Interstitial C in Al4Sb3As [P-43m] (an ordered alloy) was studied in r2SCAN+rVV10, where its nearest-neighbour distance d_NN of C (neighbour: Al), charge +1 equals 1.95 Å, its nearest-neighbour distance d_NN of C (neighbour: Al), charge 0 equals 1.92 Å, its nearest-neighbour distance d_NN of C (neighbour: Al), charge -1 equals 1.97 Å and its nearest-neighbour distance d_NN of C (neighbour: Al), charge -2 equals 1.94 Å.